First-principles data

According to r²SCAN+U, Cu₂MnTiO₆ (P2/m, monoclinic) (remark: the magnetic order is undecided) has a maximum local magnetic moment of 2.59 μ_B, a magnetic polarization J of 0.00 T, an absolute spin polarisation at the Fermi level of 40 % and a lowest energy among non-FM spin configurations, referenced to FM of -11 meV per magnetic atom.

At the r²SCAN level, Mn₄Zn₅Ga (P4/m, tetragonal) shows a maximum local magnetic moment of 3.66 μ_B, a magnetic polarization J of 0.00 T, an absolute spin polarisation at the Fermi level of 0.00 % and a lowest energy among non-FM spin configurations, referenced to FM of -15 meV per magnetic atom.

At the r²SCAN level, YMn₄Al₈ (I4/mmm, tetragonal) shows a maximum local magnetic moment of 2.74 μ_B, a magnetic polarization J of 0.00 T, an absolute spin polarisation at the Fermi level of 0.00 % and a lowest energy among non-FM spin configurations, referenced to FM of -20 meV per magnetic atom.

According to r²SCAN+rVV10, VCu₂Bi (Pmm2, orthorhombic) has a maximum local magnetic moment of 1.84 μ_B, a magnetic polarization J of 0.01 T and an absolute spin polarisation at the Fermi level of 1 %.

At the r²SCAN level, Co2CrGe (P63/mmc) shows a maximum local magnetic moment of 2.82 μ_B, a magnetic polarization J of 0.00 T, an absolute spin polarisation at the Fermi level of 0.00 % and a lowest energy among non-FM spin configurations, referenced to FM of -63 meV per magnetic atom.

According to r²SCAN+U+rVV10, Cr₂SnO₅ (Cmcm, orthorhombic) has a maximum local magnetic moment of 2.38 μ_B, a magnetic polarization J of 0.00 T and a lowest energy among non-FM spin configurations, referenced to FM of -3 meV per magnetic atom.

According to r²SCAN+rVV10, InNbTe₃ (P3, trigonal) (remark: the magnetic order is undecided) has a maximum local magnetic moment of 0.46 μ_B, a magnetic polarization J of 0.02 T, an absolute spin polarisation at the Fermi level of 21 % and a lowest energy among non-FM spin configurations, referenced to FM of 0.0 meV per magnetic atom.

At the r²SCAN level, Ti₂V₄CoGa₃ (R-3m, rhombohedral) shows a maximum local magnetic moment of 1.61 μ_B, a magnetic polarization J of 0.00 T and an absolute spin polarisation at the Fermi level of 0.00 %.

At the r²SCAN level, AlMo3N5 (C2221) shows a maximum local magnetic moment of 0.91 μ_B, a magnetic polarization J of 0.00 T, an absolute spin polarisation at the Fermi level of 0.00 % and a lowest energy among non-FM spin configurations, referenced to FM of -18 meV per magnetic atom.

According to r²SCAN+rVV10, InCr2BS6 (Pnma) (remark: the magnetic order is undecided) has a maximum local magnetic moment of 2.67 μ_B, a magnetic polarization J of 0.39 T and a lowest energy among non-FM spin configurations, referenced to FM of 1 meV per magnetic atom.

According to r²SCAN, Cu2IrO5 (Cmmm) (remark: the magnetic order is undecided) has a maximum local magnetic moment of 0.56 μ_B, a magnetic polarization J of 0.00 T, an absolute spin polarisation at the Fermi level of 0.00 % and a lowest energy among non-FM spin configurations, referenced to FM of -1 meV per magnetic atom.

At the r²SCAN level, Ni2WAl (Pm-3m) (remark: the magnetic order is undecided) shows a maximum local magnetic moment of 0.13 μ_B, a magnetic polarization J of 0.09 T, an absolute spin polarisation at the Fermi level of 21 % and a lowest energy among non-FM spin configurations, referenced to FM of 1 meV per magnetic atom.

According to r²SCAN+U, Ni₂SiO₃(O₂) (P-6m2, hexagonal) has a maximum local magnetic moment of 1.68 μ_B, a magnetic polarization J of 0.00 T and a lowest energy among non-FM spin configurations, referenced to FM of -14 meV per magnetic atom.

According to r²SCAN, GeMoO₄ (P2₁, monoclinic) has a maximum local magnetic moment of 0.31 μ_B, a magnetic polarization J of 0.00 T and an absolute spin polarisation at the Fermi level of 0.00 %.

At the GGA-PBEsol level, Fe₃Ni₂Si₃ (P6₃/mcm, hexagonal) shows a maximum local magnetic moment of 1.71 μ_B, a magnetic polarization J of 0.00 T, an absolute spin polarisation at the Fermi level of 0.00 % and a lowest energy among non-FM spin configurations, referenced to FM of -22 meV per magnetic atom.

At the r²SCAN level, Sc₄Si (Cmcm, orthorhombic) (remark: the magnetic order is undecided) shows a maximum local magnetic moment of 0.29 μ_B, a magnetic polarization J of 0.19 T, an absolute spin polarisation at the Fermi level of 15 % and a lowest energy among non-FM spin configurations, referenced to FM of 2 meV per magnetic atom.